r2SCAN+rVV10 predicts that 2H-barium nickel trioxide [P6_3/mmc, #194] (+0.75% (10-10) biaxial strain) has a theoretical band gap E$_{g}$ of 1.6 eV.
DFT-r2SCAN predicts that SiSn [P-6m2] (+1.6% biaxial strain in the (0001) plane) (remark: doubtful: the gap is so narrow that the bands may be crossed or inverted) has a theoretical band gap E$_{g}$ of 0.1 eV.
rev-vdW-DF2 predicts that Cs2PdBr4 [I4/mmm] has a theoretical band gap E$_{g}$ of 1.3 eV.
DFT-r2SCAN predicts that KNa$_{2}$BN$_{2}$ [I4/mmm, no. 139] has a theoretical band gap E$_{g}$ of 2.5 eV.